r2SCAN (VASP) gives N on Ge's site at the intrinsic stacking fault on (111) in Ge [Fd-3m] (charge 0, with its carrier, as in a heavily doped crystal, relative to its site in the bulk) (remark: not checked against measurements) a site energy at 0.4 Å from the fault center (hexagonal stacking) of -0.049 eV, a site energy at 2.9 Å from the fault center (hexagonal stacking) of 0.019 eV, an E$_{site}$ at d = 3.7 Å from the fault center (cubic layer) of -0.046 eV and an E$_{site}$ at d = 10.3 Å from the fault center (cubic layer) of 0.001 eV. scalar-relativistic r2SCAN gives a pair of neutral Pt and Hg atoms in vacuum (platinum projectile, mercury target at rest, energies in the laboratory system, classical scattering by the repulsive branch of the lowest state identified) (remark: not checked against measurements) a nuclear contribution to the stopping cross section at 197 eV of 586 eV Å², a nuclear contribution to the stopping cross section at 592 eV of 1170 eV Å², a nuclear contribution to the stopping cross section at 1973 eV of 2310 eV Å² and a nuclear contribution to the stopping cross section at 5918 eV of 4030 eV Å². PBEsol + Landauer transport predicts that O segregated to the Σ3 (111)[1-10] symmetric tilt GB in body-centred cubic W (interstitial solute, N/A = 5.75 nm⁻²) (remark: the same calculation in r2SCAN missed its lab check on pure metals' clean boundaries; the functionals differ widely on the added resistance; may not be converged) has a solute-induced increase in specific grain boundary resistance of -0.19 fΩ m², an area-normalized resistance of 1.22 fΩ m², an electron reflection coefficient R (mean) of 53.2 % and a Landauer–Büttiker conductance per unit area of 0.4352 ×10¹⁵ S/m². rev-vdW-DF2 with spin-orbit coupling predicts that an R-stacked bilayer of trigonal prismatic WS$_{2}$ with the top-layer anions directly above the bottom-layer metal atoms (anion sites in capitals, lowest plane first, at a biaxial strain of -2%) (remark: not checked against measurements) has a VB splitting at K (top two bands) of 61 meV and a change in average atomic-site electrostatic potential from the bottom layer to the top layer of -51.9 mV. LC-ωPBE-D3(BJ)/SMD//B3LYP-D4 predicts that water attack on cluster-modeled SiCN (Si(OH)$_{3}$-N(CH$_{3}$)$_{2}$) with Si-N bond rupture in aqueous solution (associative pathway in pure water, 3 extra explicit H2O) (remark: this method missed its lab check; the change with temperature is unreliable; ωB97M-V's Si-N barriers are far below those from measured etch rates) has a log10 of the reaction rate per bond in 1/s from the Eyring equation for pure water at 80 °C of 3.9 and a log10 of the reaction rate per bond in 1/s from the Eyring equation for pure water at 160 °C of 3.8. PBEsol on rescaled r2SCAN geometries gives a free-standing [110] NW (diameter 1.09 nm) of cubic Ta [Im-3m] (24-atom repeat unit) (remark: not checked against measurements) a per-atom excess energy E$_{exc}$ vs. bulk (0 K) of 1.206 eV per atom and an excess energy per unit nominal surface area at 0 K of 2.95 J/m^2. rev-vdW-DF2//r2SCAN+rVV10 gives the etch step *AlCl + *Cl → AlCl2(g) (the Al is an adatom, and takes Cl from the terrace) on NiAl(110) surface carrying 4.3 Cl atoms per nm² on its terrace (lateral cell area of 0.92 nm²) (remark: not checked against measurements; a higher saddle may lie on the way; the open-shell product is less sure) an effective activation energy E$_{a}$,eff (largest uphill climb from any state to a later one, desorption included) of 3.10 eV. rev-vdW-DF2//r2SCAN+rVV10 predicts that the reaction MoCl5 → MoCl4* + Cl* on clean (100)-oriented TiN surface (lateral cell area: 1.16 nm²) (remark: r2SCAN+rVV10 missed its lab check on barriers) has an activation barrier from the adsorbed state of 0.86 eV and a transition-state energy relative to the separated reactants of -4.83 eV. r2SCAN meta-GGA gives the (B$_{\mathrm{Si}}$ + Hf$_{\mathrm{Si}}$) complex in quartz (O$_{2}$Si) [P3$_{2}$21] (charge state -1) a Bader charge of one O atom 4.2 Å from the defect center of -1.62 e and a Bader charge of one Si atom 4.7 Å from the defect center of 3.22 e. GGA-PBEsol gives an individual Cu adatom on Rh(111) in the presence of 0.25 ML of coadsorbed N (remark: the added element's arrangement is assumed) a distance to the closest Rh atom at the transition state for the easiest surface hop of 2.40 angstrom, a height h at the TS of the most favorable hop, above the top atom of the clean surface of 0.91 angstrom, a Bader charge at the saddle point of the lowest-barrier hop of 0.31 e and an adatom spin moment magnitude (Hirshfeld) at the lowest-barrier hopping saddle point of 0.00 μB. rev-vdW-DF2 predicts that subsurface interstitial B under the Ru/Si-terminated CsCl-type RuSi(110) surface (areal boron concentration 1.4 nm⁻², lowest-energy configuration with the atom in the first 2.15 Å below the surface) (remark: a host atom moved far off its site) has a z(B) − z(top atoms of clean surface) of -0.18 angstrom, a r(B–nearest Si) of 2.02 angstrom, a r(B–nearest Ru) of 2.06 angstrom and a net charge on boron (Bader partitioning) of -0.46 e. rev-vdW-DF2 predicts that SiH$_{2}$OC(CH$_{3}$)(CHC(CH$_{3}$)(O)) on Ru(0001) (remark: this method missed its lab check) has an E$_{form}$ using CH$_{4}$, H$_{2}$O, SiH$_{4}$ and H$_{2}$ gases as references of 1.44 eV. PBE0-D3(BJ)//ωB97X-D3(BJ) gives the gas-phase reaction Hf(CH3)2Cp2 + Si(OH)(CH3)(OSiH3)2 → Hf(OSi(CH3)(OSiH3)2)(CH3)Cp2 + CH4 (second reactant: a molecular model of a silanol beside a methyl; surface modeled: a low-k organosilicate) (remark: not checked against measurements) an enthalpy change of the reaction at 298 K of -203.3 kJ/mol. LAK on r2SCAN geometries gives an In atom (bonded to 5 O; 3.91 Å from the defect) at an O vacancy (charge 0; the missing O was bonded to 2 In, 1 Ga and 1 Zn; nearest metals In at 1.4 Å, Ga at 1.6 Å, In at 2.5 Å, Zn at 2.6 Å and Ga at 3.7 Å) in a-In–Ga–Zn–O with cation ratio In:Ga:Zn = 1:3:2 (remark: such values missed their lab check, which had only other elements; a learned potential made the glass; the sign means little, as η is near 1) a ¹¹⁵In C_Q of 259 MHz. RPBE//r2SCAN+rVV10 gives the reaction Hf(acac)* + F* + Hacac(g) → Hf(acac)2* + HF(g) at a top Hf atom (originally bonded to 6 F) on (100) surface of HfF$_{4}$ (lateral cell area of 1.52 nm²) (remark: not checked against measurements; a state may be metastable) a reaction energy ΔE for taking up the ligand of 1.10 eV. r2SCAN+rVV10 gives a C atom (bonded to 3 H and C; 2.9 Å above the adsorbate-free surface's top heavy atom) of intact adsorbed AlEt3 on Mo(110) with one threefold-site O atom per two top-layer Mo atoms (2×1 periodicity) (coverage = 0.89/nm2) (remark: at best metastable, as a reacted form is lower) a smallest bonded C–H distance of 1.09 angstrom, a maximum C–H bond length of 1.10 angstrom and a C–C bond length of 1.53 angstrom. rev-vdW-DF2 on r2SCAN+rVV10 geometries gives the reaction Si-Si + NH3 → Si-NH2 + H-Si of one molecule with one Si-Si bond in amorphous SiOₓ with x = 1.5 (modelled as Si44O66) (at one 2.36 Å bond picked for a low product, with the attacked Si bonded to 2 O and 2 Si, and the leaving Si to 2 O and 2 Si at angles of 97°, 115° and 117° to the bond) (remark: not checked against measurements; the glass is a bond-switching model) a reactant complex energy with respect to the isolated molecule and the empty glass of -0.67 eV. rev-vdW-DF2 gives substitutional Ta at a top-layer Al site of the Al/Sc-terminated Al$_{3}$Sc(111) surface (remark: this method missed its lab check on pure metals) an energy to replace one aluminum atom with tantalum using the elemental solids as reservoirs of 1.97 eV and an energy of the impurity at this site relative to the same kind of site 4.9 Å deep (negative means more stable here) of 0.57 eV. GGA-PBEsol predicts that interstitial Ni in MgO [Fm-3m] (neutral) (remark: rough, as an atom is too loosely held to be harmonic) has an on-site force constant of Ni along the softest direction of 5.5 eV/Å², an intermediate principal value of the onsite force-constant tensor Φ$_{ii}$ of the nickel atom of 26.4 eV/Å² and an on-site IFC of Ni (stiffest axis) of 29.4 eV/Å². r2SCAN+rVV10 predicts that the band of the Si-H stretch of SiH bonded to Si (one mode per cell) at the reacting site after the step SiH3* → SiH* + H2(g) (at two bonded surface atoms (Si-SiH3 and Si-H)) on Si(110) slab with H atoms on the remaining surface sites (lateral cell size 1.3 nm²) (remark: the product may have lower forms) has a bond length averaged over the stretching bonds of 1.523 angstrom and an axial component of the bond's Cartesian interatomic force constant of 14.2 eV/Å². rev-vdW-DF2 with HSE06 band edges gives a Mg$_{\mathrm{i}}$ center in baddeleyite (O$_{2}$Zr) (Δμ$_{i}$ = 0 for all elements, relative to the elemental phases) (remark: a lower state may be missing; not checked against measurements) a formation energy for E$_{F}$ in the middle of the band gap of -0.72 eV and an energetically most favorable charge state, Fermi level halfway between VBM and CBM of 2 e. optB88-vdW//rev-vdW-DF2 gives the reaction TiI4* → TiI3* + I* on Si-terminated C54-TiSi2(111) precovered with 8.8 Si per nm² (1.36 nm² cell) (remark: the same calculation in rev-vdW-DF2 missed its lab check on clean surfaces' barriers; the clean surface's value is doubtful) a transition-state energy relative to that on the clean surface, both referenced to the gas phase of 0.60 eV. RPBE predicts that Cu/Cu(111), single adatom at an A-type step with alternating Cu and Co edge atoms (remark: the same calculation in r2SCAN+rVV10 missed its lab check on barriers; the added element's arrangement is assumed) has an E$_{a}$ for hopping on the upper terrace of 0.070 eV, a hopping activation energy along the base of the step of 0.343 eV, an E$_{a}$ for step descent by hopping (initial state at the upper step edge) of 0.473 eV, an E$_{ES}$ (hopping), descent saddle relative to terrace saddle of 0.280 eV, a step-descent barrier by exchange, from the upper step edge of 0.358 eV and a ΔE$_{ES}$ for the exchange mechanism, E$_{TS}$(descent) − E$_{TS}$(terrace) of 0.165 eV. harmonic transition-state theory on optB88-vdW//rev-vdW-DF2 gives the reaction CH3CCHCCH* → CH3CCHC* + CH* on Ni/Si-terminated NiSi(111) (remark: the same calculation in rev-vdW-DF2 missed its lab check on barriers) a log10 of the forward rate coefficient in s⁻¹ at 200 °C of -3.8, a log10 of the forward rate coefficient in s⁻¹ at 300 °C of -0.8, a log10 of the forward rate coefficient in s⁻¹ at 400 °C of 1.3 and a log10 of the reverse rate coefficient in s⁻¹ per surface site at 300 °C, for unit coverages of the reacting species of 1.1. r2SCAN+rVV10 predicts that BuOH adsorbed on amorphous Si3N4 with 4.3 NH2 and 4.3 NH per nm² (associative (non-dissociative) adsorption at 0.86 nm⁻²) (remark: not checked against measurements; one small patch, and a learned potential made the glass; the surface is metastable, as it has a lower form) has an E$_{ads}$ (negative for stable adsorption) of -1.01 eV. rev-vdW-DF2 predicts that Si$_{2}$Cl$_{6}$* ⟶ SiCl$_{2}$SiCl$_{3}$* + Cl* at the Ni-terminated (100) facet of δ-phase Ni$_{2}$Si (lattice constants b < a < c) (remark: the saddle is mainly another motion than the bond's breaking) has a Cl-Si bond length in the transition state (breaking bond) of 2.10 angstrom, an abs(ν$_{imag}$) at the TS, rigid slab of 98 cm-1, a net atomic Bader charges summed over the adsorbate in the transition state of -0.15 e and a zero-point vibrational energy correction to the forward reaction barrier of -0.01 eV. r2SCAN-D4//rev-vdW-DF2 gives solid Pt(C9H5F5NO)2 (C9H5F5NO has SMILES [O-]C(=Cc1ccccn1)C(F)(F)C(F)(F)F) (molecular solid, P21/c, 2 f.u. per primitive cell, assumed isostructural with the palladium analogue) (remark: the same calculation in rev-vdW-DF2 missed its lab check on differences between like compounds) a static-lattice sublimation energy of 152.9 kJ/mol, a Δ$_{sub}$H at 298 K (approximated by static Δ$_{sub}$E − 2RT) of 148.0 kJ/mol and a D4 term of the sublimation energy excluding zero-point and thermal effects of 97.3 kJ/mol. RPBE on rescaled rev-vdW-DF2 geometries predicts that O diffusion into the Nb(110) surface (O areal density 1.6 nm⁻², from the energetically preferred site in the top 2.15 Å to that 2.15–4.3 Å below the surface) has an overall activation energy (no ZPE) of 0.79 eV. ωB97M-V/SMD//B3LYP-D4 predicts that the aqueous cleavage of the Si-Si bond of Si(OH)-Si under the dimer of a nine-atom cage cut from Si(100) and capped with H (a cluster model of silicon) by HF (3 added explicit waters, c(etchant) = 1 mol/L, along the associative path) (remark: this method missed its lab check) has a gas-phase electronic term ΔE‡_gas of the Gibbs energy of activation at 25 °C of 53.7 kJ/mol, a ΔΔG‡_solv (continuum model, 25 °C) of -34.5 kJ/mol, a vibrational zero-point term in the activation Gibbs energy at T = 25 °C of 4.2 kJ/mol, a thermal enthalpy component of the free energy barrier at 25 °C of 1.7 kJ/mol and an entropic barrier −TΔS‡ at 25 °C of 47.7 kJ/mol. r2SCAN+rVV10 gives a free-standing (11-20)-cut membrane of corundum-structured Ga$_{2}$O$_{3}$ (R-3c) comprising 6 cationic layers (indices for (a, b, c) = (5.0, 5.0, 13.4) Å, 4 H$_{2}$O(ads) per 39 Å² on each side) (remark: not checked against measurements; some molecules are loosely bound and turn easily; sensitive to the arrangement of H) a relative change in interlayer spacing from the bulk value for cation layers 1 and 2 (layer 1 at the face with the higher vacuum level) of 0.4 %, a relative change in interlayer spacing from the bulk value for cation layers 2 and 3 (layer 1 at the face with the higher vacuum level) of -0.2 %, a relative change in interlayer spacing from the bulk value for cation layers 3 and 4 (layer 1 at the face with the higher vacuum level) of -0.1 %, a relative change in interlayer spacing from the bulk value for cation layers 4 and 5 (layer 1 at the face with the higher vacuum level) of -0.2 % and a relative change in interlayer spacing from the bulk value for cation layers 5 and 6 (layer 1 at the face with the higher vacuum level) of 0.4 %. r2SCAN + a Boltzmann size-effect model predicts that orthorhombic LaPd [Cmcm] ((101) surface orientation, [10-1] transport direction, no grain boundaries, purely diffuse surface scattering) (remark: not checked against measurements; its bulk resistivity comes from a calculation that missed its lab check) has an electrical resistivity as a 5 nm thin film at 295 K of 34.0 μΩ cm, an electrical resistivity as a 10 nm thin film at 295 K of 26.7 μΩ cm and an electrical resistivity as a 20 nm thin film at 295 K of 23.0 μΩ cm. ωB97X-D3(BJ) gives the transition state of the gas-phase reaction Ru(cyclo[CHCHCHCHN])(EtCp) + SiH(NH2)3 → RuH(cyclo[CHCHCHCHN]) + Si(NH2)3(cyclo[C(CH2CH3)CHCHCHCH]) (singlet path; second reactant: a molecular model of a hydride on nitride; surface modeled: silicon nitride) (remark: another of the model's groups binds in the highest saddle, which may lie too low) a distance between the Si and C atoms of the bond being made of 2.33 angstrom and a Mayer bond order between the bond-forming Si and C atoms of 0.52.